DFT results

- YNiBC [P4/nmm]: DFT (r2SCAN) formation enthalpy -0.6 eV per atom
- LaIrAs [I41md]: DFT (PBEsol) resistivity ρ at 300 K 132 uOhm cm
- gallium bismuth arsenide Ga₈BiAs₇ [F4̄3m]: DFT (r2SCAN) high-frequency dielectric constant ε_∞ (r2SCAN) 14.00
- perovskite terbium scandate: Meep, on r²SCAN with the gap of HSE06 wire-grid polarizer extinction ratio at 193 nm 1.2 dB, wire-grid transmission for the passed polarisation at 193 nm 85 %
- thallium lanthanum titanium oxide TlLaTiO₄ [P4/nmm]: G0W0 with spin-orbit coupling calculated energy band gap 3.8 eV
- manganese tantalum oxide MnTaO₄ [P1̄], (111) surface plane: DFT (r2SCAN) surface energy 0.8 J m-2
- Ca5Al2 [Ibam]: DFT (r2SCAN) incompressibility 29 GPa
- Th2CN [P4/mmm]: DFT (r2SCAN) net magnetization 0.0 μ_B/atom
- rhombohedral Al4C3 [R-3m]: hybrid DFT (HSE06) clamped-ion dielectric permittivity ε(∞) 7.03, min. optical phonon freq. (Γ point) 178 cm⁻¹, highest phonon frequency at Γ with the non-analytical term correction 891 cm⁻¹
- Ag-Zn compound Ag₆Zn₇ [I4/mmm]: DFT (PBEsol) net magnetization 0.0 μ_B/atom
- Sc-Ir-Cd compound Sc₂IrCd [P4/mmm]: DFT (r2SCAN) formation enthalpy -0.7 eV per atom
- Co2CrAl [Fm-3m]: DFT (r2SCAN) incompressibility 216 GPa
- cesium dysprosium beryllium telluride CsDyBeTe₃ [Cmcm]: DFT (r2SCAN) formation enthalpy -1.2 eV per atom
- HfZr2C2 [C2/c], (10-1) surface: DFT (r2SCAN) vacuum work function 3.2 eV
- K2UO4 [I4/mmm]: AMSET without the carriers' screening of phonons (r²SCAN's bands fitted to HSE06's, with spin-orbit coupling) ratio of POP to total scattering rate for electrons in the pristine crystal at T = 900 K 99 %, ratio of the maximum n-type power factor along the best axis to the worst-axis power factor at the same carrier concentration (AMSET, 900 K) 1000, (S²σ)_max along the best-performing axis (n-type, T = 900 K, AMSET) 1.8 μW/(cm K²), n-type electrical conductivity from AMSET at a carrier density of 10¹⁹ cm⁻³ and T = 900 K 1 S/cm, electron drift mobility μ computed using AMSET at a carrier density of 10¹⁹ cm⁻³ and 900 K 0.0 cm²/Vs
- Bi₂GeS₄ [R3̄m]: r²SCAN with the gap of HSE06, with independent particles Im(ñ) of the film at 193 nm 1.93, film RI at 193 nm 0.98
- LiScO2 [I41/amd]: a model fitted to full electron-phonon transport (PBEsol, on bands fitted to HSE06's) highest direction-averaged electron power factor (PF), modelled by a fit to full matrix elements 5.3 μW/(cm K²)
- hafnium zirconium silicide HfZr₅Si₄ [P4/m]: DFT (r2SCAN) formation enthalpy -0.9 eV per atom
- LaB2O4Cl [P-1]: hybrid DFT (HSE06) calculated smallest direct gap 6.69 eV, calculated band gap with SOC 6.69 eV
- Ba₃OTe₂ [Pnma]: AMSET (on r²SCAN's bands) μ_e in the photodiode 16.1 cm²/Vs, photodiode hole mobility μ_h 8.3 cm²/Vs
- strontium vanadium oxide SrV₃O₇ [Pmmn]: r²SCAN+U crystallographic density D_x 3.92 g/cm³, energy above the lowest-energy combination of other phases 10 meV atom⁻¹
- iron silicide Fe₁₃Si₂ [P1̄]: DFT (r2SCAN) formation enthalpy -0.1 eV per atom
- Au-Bi compound AuBi₂ [Pa3̄]: r²SCAN+rVV10 crystallographic density D_x 12.25 g/cm³, energy above the lowest-energy combination of other phases -1 meV atom⁻¹, cohesive energy per atom 2.97 eV per atom, D(E_F) 0.47 per eV per atom
- Mg₂Ga₂SeS₄ [P3̄m1]: hybrid DFT (HSE06) calculated energy band gap 1.3 eV